At the PET-OMAD-S (machine-learned potential) level, LuTiGe4 in Amm2 shows an isotropic shear modulus μ (Hill approximation) of 58.87 GPa, a VRH-averaged elastic modulus E of 146.0 GPa, a Poisson's ratio ν_H in the Hill approximation of 0.240, a polycrystalline P-wave velocity of 4.603 km s⁻¹, a polycrystalline transverse sound velocity of 2.693 km s⁻¹ and a θ_D from elastic constants of 342.4 K.
According to rMS-RPBEl, Sc2TiN3 in Immm has a formation enthalpy of -1.7 eV/atom.
At the r²SCAN level, RuAl4 in P-6m2 shows a volume of 15 Å3/atom.
At the optB88-vdW level, AuPt in Pmmn shows a density of states within about 0.2 eV of the Fermi energy of 1.020 states/eV per atom and a mean Fermi velocity ⟨v_F⟩ of 3.422 10⁵ m/s.
According to r²SCAN, NaBi2TaO6 in R3 has a lowest optical-branch frequency at the BZ center (negative for an imaginary mode) of 77.75 cm⁻¹, a mean clamped-ion dielectric constant of 5.059, an orientationally averaged refractive index in the long-wavelength limit of 2.249 and a birefringence n_∥ − n_⊥ relative to the optic axis of -0.106.
According to HSE, In6Al2P5As3 in Cm has a calculated E_g (direct) of 1.426 eV and a reciprocal of the direction-averaged inverse hole effective mass of 0.203 mₑ.
At the WC level, CeAu2Cd in Fm-3m shows a magnetic moment per atom of 0.1 μB/atom.
At the HSE level, Sc4As3Se in Pm-3m (remark: without LO-TO splitting) shows a highest optical phonon frequency at Γ of 253 cm⁻¹.